Calculations on a Ga atom (with a share of the trapped electrons; neighbours O at 1.88, 1.92 and 1.94 Å; nearest metal Ga at 2.56 Å; 1.84 Å from the defect) at an O vacancy holding one H (charge -1; as H on metal; the missing O was bonded to 3 Ga and 1 Zn; nearest metals Ga at 1.5 Å, Ga at 1.8 Å, Zn at 2.2 Å, Ga at 2.4 Å and Zn at 3.4 Å) in non-crystalline In–Ga–Zn oxide with [In]:[Ga]:[Zn] = 1:4:1 with DFT (r2SCAN) (remark: such values missed their lab check; a learned potential made the glass; it may ionize in a larger cell; metals trap two of the electrons, and in HSE06 such forms are almost never as stable as charge +1) yield a ⁷¹Ga NMR quadrupolar coupling parameter C_Q of 26.1 MHz and an asymmetry parameter η of the electric field gradient tensor of 0.54. With r2SCAN with semicore states, we obtain for a Ga atom (bonded to 5 O at 1.89 to 2.00 Å) in non-crystalline In-Ga oxide of metal composition In:Ga = 2:1 (melt-quench model no. 3, without defects) (remark: such values missed their lab check; a learned potential made the glass) a ⁷¹Ga NMR quadrupolar coupling parameter C_Q of 16.5 MHz. Calculations on a Ga atom (bonded to 4 O; 3.00 Å from the defect) at interstitial H (charge -1; as H on metal; nearest metals Zn at 1.7 Å, Zn at 1.7 Å, Ga at 2.6 Å, Ga at 3.0 Å and Zn at 3.4 Å) in non-crystalline Ga-Zn oxide of metal composition Ga:Zn = 1:1 with LAK on r2SCAN geometries (remark: such values missed their lab check; a learned potential made the glass; the structure isn't a minimum in HSE06; usually not the lowest form at this charge) yield a ⁷¹Ga NMR quadrupolar coupling parameter C_Q of -23.9 MHz. Calculations on a Ga atom (bonded to 5 O; 2.62 Å from the defect) at an O vacancy (charge +2; the missing O was bonded to 1 In and 2 Ga; nearest metals Ga at 2.1 Å, In at 2.1 Å, Ga at 2.2 Å, Ga at 2.6 Å and Ga at 3.4 Å) in non-crystalline In-Ga oxide of metal composition In:Ga = 1:2 with HSE06 on r2SCAN geometries (remark: such values missed their lab check; a learned potential made the glass; the sign means little, as η is near 1) yield a ⁷¹Ga NMR quadrupolar coupling parameter C_Q of -6.1 MHz. With HSE06 on r2SCAN geometries, we obtain for a Ga atom (neighbours O at 1.79, 1.81 and 1.90 Å; H at 1.69 Å; nearest metal Ga at 3.11 Å; 1.69 Å from the defect) at an O vacancy holding two H (charge +2; as one H on metal and a hydroxyl; the missing O was bonded to 2 In and 1 Ga; nearest metals Ga at 1.8 Å, In at 2.1 Å, In at 2.5 Å, Ga at 2.9 Å and Zn at 3.1 Å) in amorphous In-Ga-Zn oxide (In:Ga:Zn = 2:3:1) (remark: such values missed their lab check; a learned potential made the glass; the sign means little, as η is near 1) a ⁷¹Ga NMR quadrupolar coupling parameter C_Q of -25.8 MHz and an asymmetry parameter η of the electric field gradient tensor of 0.99. With HSE06 on r2SCAN geometries, we obtain for a Ga atom (bonded to 4 O; to 5 O without the defect; 2.36 Å from the defect) at an O vacancy with one H 3.0 Å away (charge +1; as H on metal; the missing O was bonded to 2 In and 2 Ga; the metals nearest to the vacant site are In at 2.2 Å, Ga at 2.4 Å, Ga at 2.4 Å, In at 2.8 Å and Ga at 3.4 Å) in amorphous In-Ga oxide (In:Ga = 1:1) (remark: such values missed their lab check; a learned potential made the glass) a ⁷¹Ga NMR quadrupolar coupling parameter C_Q of -18.5 MHz. Calculations on a Ga atom (bonded to 4 O at 1.79 to 1.92 Å) in amorphous-phase Ga2O3 (melt-quench model no. 7, without defects) with LAK on r2SCAN geometries (remark: such values missed their lab check; a learned potential made the glass) yield a ⁷¹Ga NMR quadrupolar coupling parameter C_Q of -19.1 MHz. Calculations on a Ga atom (bonded to 4 O; 3.39 Å from the defect) at an O vacancy holding two H (charge +2; as one H on metal and a hydroxyl; the missing O was bonded to 2 Ga and 1 Zn; nearest metals Ga at 1.8 Å, Ga at 1.9 Å, Zn at 3.2 Å, Ga at 3.4 Å and Ga at 3.5 Å) in non-crystalline Ga-Zn oxide of metal composition Ga:Zn = 2:1 with DFT (r2SCAN) (remark: such values missed their lab check; a learned potential made the glass) yield a ⁷¹Ga NMR quadrupolar coupling parameter C_Q of 28.8 MHz and an asymmetry parameter η of the electric field gradient tensor of 0.72. Calculations on a Ga atom (bonded to 5 O at 1.90 to 1.96 Å) (the lower in coupling of 2 such) in amorphous Ga-Zn oxide (Ga:Zn = 5:1) (defect-free, quenched sample 4) with LAK on r2SCAN geometries (remark: such values missed their lab check; a learned potential made the glass) yield a ⁷¹Ga NMR quadrupolar coupling parameter C_Q of 5.2 MHz. Calculations on a Ga atom (bonded to 4 O; 3.37 Å from the defect) at an O vacancy holding two H (charge 0; as two H on metals; the missing O was bonded to 1 In and 2 Ga; nearest metals Ga at 1.6 Å, Ga at 2.1 Å, In at 2.4 Å, Ga at 3.2 Å and Ga at 3.6 Å) in non-crystalline In-Ga oxide of metal composition In:Ga = 1:5 with DFT (r2SCAN) (remark: such values missed their lab check; a learned potential made the glass) yield a ⁷¹Ga NMR quadrupolar coupling parameter C_Q of -14.9 MHz and an asymmetry parameter η of the electric field gradient tensor of 0.74. Calculations on a Ga atom (bonded to 5 O at 1.91 to 1.99 Å) in non-crystalline In–Ga–Zn oxide with [In]:[Ga]:[Zn] = 4:1:1 (melt-quench model no. 5, without defects) with r2SCAN with semicore states (remark: such values missed their lab check; a learned potential made the glass) yield a ⁷¹Ga NMR quadrupolar coupling parameter C_Q of 11.1 MHz. Calculations on a Ga atom (bonded to 5 O; to 4 O without the defect; 2.70 Å from the defect) at interstitial H (charge -1; as a hydroxyl; nearest metals Zn at 2.5 Å, Zn at 2.6 Å, Ga at 2.7 Å, In at 2.7 Å and In at 2.8 Å) in non-crystalline In–Ga–Zn oxide with [In]:[Ga]:[Zn] = 5:1:6 with DFT (r2SCAN) (remark: such values missed their lab check; a learned potential made the glass; it may ionize in a larger cell; metals trap two of the electrons, and in HSE06 such forms are almost never as stable as charge +1; includes a lasting rearrangement of the glass) yield a ⁷¹Ga NMR quadrupolar coupling parameter C_Q of 21.2 MHz and an asymmetry parameter η of the electric field gradient tensor of 0.05.